Formula & Space group & System & Functional & Remark & Result \\
\hline
RbC3O3 & C2/m & neutral C interstitial, 28-atom cell & HSE & - & calculated electronic gap between occupied and empty levels 0.910 eV \\
CaCo4As2 & P42/mnm & (100) surface, 14.4 Å film & MACE-MPA-0 (machine-learned potential) & - & E$_{surf}$ 1.29 J m-2 \\
Pt$_4$AuSn(001) surface & P2$_1$/m & 6.9 Å thick & r²SCAN & - & average nearest-neighbor distance ⟨d$_{NN}$⟩ 2.768 Å; film thickness (nucleus to nucleus) 5.112 Å; minimum distance between any two atoms 2.722 Å \\
Hf4C3O & Cmmm & neutral C vacancy (site 1 of 2), 32-atom cell & MS-PBEl & - & mean density of states in a window of roughly ±0.4 eV centred on E$_F$ 0.267 states/eV per atom \\
TiPdTe4 & P-3m1 & Pb substituting for Ti, 1 in 4 & rVV10 & - & mean density of states in a window of roughly ±0.4 eV centred on E$_F$ 0.507 states/eV per atom \\
Chevrel-phase SrMo$_6$Se$_8$ & - & chlorine at the selenium position (3-fold site), substitution level 1/16 & r²SCAN & - & mean density of states in a window of roughly ±0.4 eV centred on E$_F$ 0.361 states/eV per atom \\
TaNbSn(110) surface & I4mm & 12.4 Å thick & HSE & doubtful: it includes the strain energy of another functional's geometry & E$_{surf}$ 1.79 J m-2 \\
Rh$_3$Sn & Pm$\bar{3}$m & antimony at the tin position, substitution level 1/8 & GGA-PBEsol & - & mean density of states in a window of roughly ±0.4 eV centred on E$_F$ 1.082 states/eV per atom \\